DFT results

ScInN2 (P4/mmm) was studied in r2SCAN+rVV10 (remark: doubtful), where its harmonic mean of the directional hole effective masses equals 0.529 m0. half-Heusler TiCoAs (+1.5% shear strain between [001] and [110]) was studied in PBEsol, where its computed lowest direct bandgap equals 2.102 eV. Within PBEsol, Ga1 In1 O3 (Cm) (-1.5% uniaxial strain along [010]) is found to have a CBM effective mass of 0.19 m0. Within PBEsol, epsilon-cobalt monosilicide (+2% uniaxial strain along [001]) is found to have a strain-induced change in total energy of 3.809 meV per atom and a uniaxial stress (+ tensile, − compressive) of 5.737 GPa. Within SevenNet-0 (machine-learned potential), Re2 W1 (Fmmm) is found to have a volume of 15.4 Å³/atom. LaCuTi2O6 (P4/mmm) was studied in PBEsol (remark: doubtful), where its harmonic mean of the directional hole effective masses equals 3.661 m0. Within HSE06, MnCl2 (C2/m) (-1.2% biaxial strain in the (001) plane) is found to have a magnetic moment of 0.00 μ_B/atom. Within PBEsol, Fe1 Mn1 Ni5 Pt1 (Pmm2) (on the lattice of MnFeCoNi5) is found to have a magnetic moment of 1.17 μ_B/atom. Within PBE, Au1 Ce4 Cu2 Pd1 (Pmmm) (at 3 GPa) is found to have a longest Pd–X distance (X = first-shell neighbor) of 3.158 Å and a volumetric change of -4.273 %. Co3 Fe2 Pt3 (R3m) was studied in PBE, where its E_form equals 0.01 eV per atom. Hf2TiNbN4 (Cmmm) was studied in PBEsol, where its density of states within about 0.2 eV of the Fermi energy equals 0.400 states/eV per atom. Bi1 Sb5 Tl6 (P-4m2) (on the lattice of In6Sb5Bi) was studied in optB88-vdW, where its computed bandgap energy equals 0.00 eV. cubic perovskite calcium hafnate (at 3 GPa) was studied in PBEsol (remark: doubtful), where its harmonic mean of the directional hole effective masses equals 1.221 m0. A two-dimensional crystal of gallium(II) sulfide (-0.8% uniaxial strain in its plane, at right angles to a shortest lattice vector) was studied in HSE06@PBE, where its computed bandgap energy equals 3.24 eV. Within PBE, Mo2 Si6 W1 (C222) (-4.5% biaxial strain in the (001) plane) is found to have a volume of 12.8 Å³/atom. Mg1 O8 Sc4 Zn1 (F-43m) was studied in PBE, where its static εr equals 16.8.